β-HgS (space group F-43m), (110) surface, 14.6 Å film; PET-OMat-S+D3(BJ) (machine-learned potential); γ_surf: 0.37 J m-2